{"compound": "wurtzite GaN", "space_group": "P63mc", "system": "Li on Ga's site next to P on N's site, charge -1, spin 1/2, about C3v symmetry, nucleus: Ga with 4 N at 1.94 to 1.95 Å, 4.72 Å from the atom with the most spin, mean of 6 alike", "method": "DD-PBE0 on HSE06 geometries", "⁶⁹Ga quadrupole coupling constant [MHz]": 1.89, "spin-up minus spin-down electron count in the atom's Voronoi cell [electrons]": 0.001}